compound	symmetry	case	method	remark	result	measured
HgZr2Mg2	I4/mmm, no. 139	-	LDA	-	density of states N(E) averaged over approximately EF ± 0.2 eV 0.931 states/eV per atom	-
Ag2SrBaP2	P-3m1, no. 164	(0001) biaxial strain, ε = -3.6%	r²SCAN	-	ε⊥ (normal to the (0001) plane) 2.781 %	-
GaAg2Rh	P4/mmm, no. 123	-	r²SCAN	-	formation energy per atom -0.13 eV atom⁻¹	-
Cd5Hg3S8	R3m, no. 160	-	GGA-PBEsol	-	bulk modulus K 61 GPa	-
AuHfTi	P4/nmm, no. 129	-	HISS+SOC	-	volume 18.7 Å3/atom	-
NiRuHf2	P4/mmm, no. 123	-	GGA-PBEsol	-	θD from elastic constants 303.2 K	-
AgCs2I	P4/mmm, no. 123	-	HSE	-	calculated lowest direct bandgap 1.873 eV	-
Zn4Se3Te	Pmm2, no. 25	-	GGA-PBEsol	-	calculated band gap 0.92 eV	-
NiMgO2	I41/amd, no. 141	(001) biaxial strain, ε = +2%	HSE	not the ground state	unit-cell parameter a 4.279 Å; lattice parameter c 8.265 Å; mass density 5.049 g/cm^3; average nearest-neighbor distance 2.065 Å; shortest Ni nearest-neighbour distance 2.068 Å; longest Ni–X distance (X = first-shell neighbor) 2.139 Å	-
SnPb3S4	P4/mmm, no. 123	-	r²SCAN	without LO-TO splitting	maximum zone-center phonon frequency (no LO-TO splitting) 226 cm^-1	-
K4SeS3	P3m1, no. 156	-	GGA-PBEsol	-	volume 30.1 Å3/atom	-
AlInSb2	P-4m2, no. 115	(001) biaxial strain, ε = +2%	PET-OMAD-S (machine-learned potential)	-	volume 32.3 Å3/atom	-
Mn2FeIn	P4/mmm	-	HSE	doubtful: this method may have relaxed the cell to another structure than the given one	lowest optical-branch frequency at the BZ center (negative for an imaginary mode) 137.8 cm^-1	-
rock-salt ScN	Fm-3m	+4.5% uniaxial strain along [111], other dimensions held	HSE	-	calculated band gap 0.87 eV	unstrained ScN (Fm-3m): band gap 0.9 eV
Cu3La2Si	Pmm2, no. 25	-	r²SCAN	-	volume 21.2 Å3/atom	-
AlLuIn2S6	R3, no. 146	-	HSE	-	volume 21.2 Å3/atom	-